| compound | space group | case | theory | remark | result |
|---|---|---|---|---|---|
| YGaN₂ | I4₁/amd, #141 | - | DFT-PBE | without LO-TO splitting | highest phonon wavenumber at q = 0 (without LO–TO splitting) 616 cm-1 |
| GeSi₂N₄ | Pm, #6 | -2% (001) biaxial strain | vdW-DF-cx | doubtful | direction-averaged hole mass m_h (harmonic mean) 8.751 m_e |
| TaNbMo2 | Pmmm | +1.5% shear strain between [010] and [001] | DFT-PBEsol | - | average distance from each atom to its closest neighbor 2.742 Å; smallest first-neighbour distance of niobium 2.742 Å; longest Nb–X distance (X = first-shell neighbor) 2.792 Å |
| hexagonal close-packed Re | - | +2% (112̄0) biaxial strain | DFT-PBE | - | D(E) averaged from about 0.2 eV below to about 0.2 eV above E_F 0.825 states/eV per atom; E(ε) − E(0) 24.30 meV atom⁻¹; mean biaxial stress (tension positive) 12.75 GPa |